DFT results

Within RPBE, the bcc-Mo(110)/7-monolayer bcc-W(110)/bcc-Mo(110) stack (bottom-up, ≤ 0.4% lattice strain, aligned close-packed directions) (remark: the same calculation in r2SCAN missed its lab check; an idealized interface) is found to have an interfacial adhesion energy between the W and the upper Mo of 5.74 J/m².
the coincidence interface of Ru(0001) with Ti(0001) (16:13 interface supercell, azimuthal rotation 13.9°, misfit strain of 2.2% and 2.2% taken up by Ti) was studied in r2SCAN+rVV10 (remark: the same calculation in r2SCAN missed its lab check; an idealized interface), where its work of adhesion equals 5.59 J/m².
Within r²SCAN, the coincidence interface of Cu(111) with Ta-terminated rock-salt TaN(111) (commensurate 13:9 interface supercell, rotated 13.9°, TaN strained -2.3%/-2.3%) (remark: this method missed its lab check; an idealized interface; the partner has distorted) is found to have a work of adhesion of 4.08 J/m².
Within GGA-PBEsol, the interface joining the (111) face of fcc copper to the (110) face of CsCl-type IrAl (bottom-up sequence, lattice matching 12:5 (surface cells), largest strain 1.7%, in-plane rotation of close-packed rows 5° per successive crystal) (remark: the same calculation in r2SCAN missed its lab check; an idealized interface) is found to have a W_adh, IrAl on Cu of 3.31 J/m².
Within RPBE, the W-terminated WC-type WC(0001) / fcc Ir(111) junction (bottom-up sequence, lattice matching 12:13 (surface cells), largest strain 1.5%, in-plane rotation of close-packed rows 16° per successive crystal) (remark: the same calculation in r2SCAN missed its lab check; an idealized interface) is found to have a work of adhesion between WC (bottom) and Ir (top) of 5.08 J/m².
the L12 Al3Sc(111) / 4 atomic planes of rock-salt TiN(001) / L12 Al3Sc(111) junction (bottom → top, 3:10:3 in-plane cells, strain ε_max = 2.3%, 0° between close-packed rows, aligned leads) was studied in RPBE (remark: the same calculation in r2SCAN missed its lab check; an idealized interface), where its work of adhesion between TiN and upper Al₃Sc equals 0.90 J/m².
the coincidence interface of tetragonal MoSi2(110) with Si-terminated 3C-SiC(111) (commensurate 4:9 interface supercell, rotated 0.1°, SiC strained -2%/-2.3%) was studied in GGA-PBEsol (remark: the same calculation in r2SCAN missed its lab check; an idealized interface), where its work of adhesion equals 3.77 J/m².
the Rh(fcc)/Mo(bcc, 7 ML)/Rh(fcc) stack in the (111)/(110)/(111) orientation (stack listed bottom to top, 6:5:6 surface unit cells, maximum strain 3%, twist between close-packed rows of successive crystals 19° then 19°, leads twinned) was studied in RPBE (remark: the same calculation in r2SCAN missed its lab check; an idealized interface), where its interfacial adhesion energy between the Mo and the upper Rh equals 4.11 J/m².
Within r²SCAN, the hcp Ru(0001) / 2 atomic planes of bcc Mo(110) / hcp Ru(0001) junction (lowest layer named first, shared in-plane supercell holding 15:14:15 surface cells, peak strain 1.8%, angle between close-packed rows across the lower interface 11°, across the upper 11°) (remark: this method missed its lab check; an idealized interface) is found to have an interfacial adhesion energy between the Mo and the upper Ru of 4.95 J/m².
the interface of hexagonal close-packed titanium (0001) with face-centered cubic copper (111) (bottom-up sequence, lattice matching 3:4 (surface cells), largest strain 0.3%, in-plane rotation of close-packed rows 30° per successive crystal) was studied in r²SCAN (remark: this method missed its lab check; an idealized interface), where its work of adhesion between lower titanium and upper copper equals 3.36 J/m².
the fcc Ir(111) / Mo-terminated A15 Mo3Si(001) junction (bottom-up sequence, lattice matching 15:4 (surface cells), largest strain 1.1%, in-plane rotation of close-packed rows 14° per successive crystal) was studied in GGA-PBEsol (remark: the same calculation in r2SCAN missed its lab check; an idealized interface), where its W_adh, Mo₃Si on Ir equals 5.67 J/m².
the bcc Mo(001) / Al-terminated θ-CuAl2(001) junction (bottom-up sequence, lattice matching 4:1 (surface cells), largest strain 2.5%, in-plane rotation of close-packed rows 45° per successive crystal) was studied in GGA-PBEsol (remark: the same calculation in r2SCAN missed its lab check; an idealized interface), where its W_adh, CuAl₂ on Mo equals 4.61 J/m².